Calculated properties

[r²SCAN+rVV10] Cs2PdH2 (I4/mmm, No. 139): ΔE_hull = 0.0 meV atom⁻¹, cohesion energy = 2.45 eV per atom, theoretical density = 4.82 g/cc
[r²SCAN+rVV10] Rb3AsSe16 (Fd-3, No. 203): compression modulus = 20 GPa
[r2SCAN] Sc3Au4 (I4/mmm, No. 139): Sc 3d contribution to N(EF) in states per eV per Sc atom = 0.59, Au 5d contribution to N(EF) in states per eV per Au atom = 0.038
[r2SCAN] AcMg2In2 (I4/mmm): ħω_p = 3.68 eV, rms band velocity at the Fermi level = 6.65 ×10⁵ m/s, ρ0λ product = 26.5 ×10⁻¹⁶ Ω m², lowest free-carrier plasma energy = 2.98 eV, plasma frequency along the direction where it is highest = 3.99 eV, ρλ along the most favorable axis = 24.2 ×10⁻¹⁶ Ω m²
[r2SCAN] V6W5Cr (Immm, No. 71): average Bader volume of V = 10.4 Å3, average Bader volume of W = 19.0 Å3, average Bader volume of Cr = 13.2 Å3
[r²SCAN+U] SrV2SbO8 (C2/m, No. 12): volume per atom = 15.0 Å³ per atom
[r²SCAN+rVV10] La7BiBr12 (R-3m, No. 166): (ρλ)_max (worst transport axis) = 58.3 ×10⁻¹⁶ Ω m²
[r2SCAN] Sc3Ru2PdGa3 (P-62m, No. 189): ε2^inter(0.5 eV) = 80, ε2^inter(0.75 eV) = 75, ε2^inter(1 eV) = 44, ε2^inter(1.25 eV) = 28, ε2^inter(1.5 eV) = 16, ε2^inter(2 eV) = 16
[r²SCAN+U+rVV10] K2VCl6 (Immm, No. 71): magnitude of the V quadrupole coupling constant = 12.1 MHz, highest nuclear quadrupole resonance frequency of vanadium = 2.59 MHz
[r2SCAN] V2Rh3Si (Cmmm, No. 65): saturation magnetisation μ_0M_s = 0.084 T, spin polarization P at the Fermi energy = 36 %
[r²SCAN with spin–orbit coupling] ZnAlON (Pmc2_1, No. 26): spin splitting ΔEVB = 0.00 meV, valence-band spin-splitting coefficient α = 0.05 eV Å, spin splitting of the conduction band = 0.00 meV
[r2SCAN] ZrAgInSn (Pmmm): indium electric field gradient (Vzz) = 13.6 ×10²¹ V/m², In-site field-gradient asymmetry parameter = 0.77, magnitude of the In quadrupole coupling constant = 255 MHz, highest nuclear quadrupole resonance frequency of indium = 40.3 MHz, tin electric field gradient (Vzz) = 22.0 ×10²¹ V/m², Sn-site field-gradient asymmetry parameter = 0.28
[r²SCAN+rVV10] SrSmCuSe3 (Cmcm, No. 63) (remark: 4f levels left out): calculated bandgap energy = 1.26 eV
[r²SCAN with spin–orbit coupling] CsRbCdH4 (Cmcm): ΔSO = 0.13 eV, spin splitting ΔEVB = 0.00 meV, valence-band spin-splitting coefficient α = 0.00 eV Å, spin splitting of the conduction band = 0.00 meV, linear spin-splitting coefficient of the conduction band = 0.00 eV Å
[r2SCAN] Sr2Pd6Ge (C2/m): average QTAIM charge of Sr = 1.36 e, average QTAIM charge of Pd = -0.49 e, average QTAIM charge of Ge = 0.25 e
[r²SCAN+rVV10] C24H46Cl2P2Pt (P-1, No. 2): average electron effective mass = 23.00 mₑ